DFT results

Mg2RhAg [Fm-3m] / PBE / calculated energy gap: 0.00 eV
tetragonal Cs2(N3)Br [P4/mbm, tetragonal] / r2SCAN+rVV10 / shear modulus μ: 10 GPa / modulus of elasticity in tension: 26 GPa
Ca2Ni3Al [R-3m] / r²SCAN / crystallographic density Dx: 4.81 g/cm^3 / cohesive energy (E_coh): 3.86 eV/atom / N(EF): 0.48 per eV per atom
tetragonal TiNi4P2 [P4_2/mnm, tetragonal] / r²SCAN / heat of formation: -0.72 eV/atom